When ScMnFe4 (space group F-43m) is calculated with PBEsol+DMFT, the largest paramagnetic-state d-shell local moment at long times is 3.717 μB and the largest equal-time local magnetic moment of any d shell is 3.841 μB.
We ran PBEsol+DMFT on PtNi2 (space group Cmcm) and found that its largest paramagnetic-state d-shell local moment at long times is 0.335 μB, its largest equal-time local magnetic moment of any d shell is 1.064 μB and its quasiparticle mass enhancement 1/Z is 1.901.
We ran PBEsol+DMFT on Ni5As (space group Cmmm, #65) and found that its largest paramagnetic-state d-shell local moment at long times is 0.176 μB, its largest equal-time local magnetic moment of any d shell is 1.019 μB and its quasiparticle mass enhancement 1/Z is 1.747.
We ran PBEsol+DMFT on LiVTe2 (space group P63/mmc) (on the lattice of LiNbTe2) and found that its largest paramagnetic-state d-shell local moment at long times is 0.922 μB and its largest equal-time local magnetic moment of any d shell is 2.227 μB.